Q: What does PBEsol ΔSCF on r2SCAN+rVV10 geometries give for a surface Rh atom (bonded to 9 Rh, and to Br of the adsorbate; level with the adsorbate-free surface's top heavy atom; one of 4 alike) beside intact adsorbed TiBr4 on clean Rh(111) (1.01 nm⁻² coverage) (remark: its lab check passed, but had no case like this; partly dissociated, with a bond stretched by over 18%)?
A: The core-level Rh 3d5/2 binding energy (from the Fermi level, calibrated to one measured line) is 306.85 eV and the core-level Rh 3d5/2 binding-energy shift (relative to the substrate's own line) is -0.37 eV.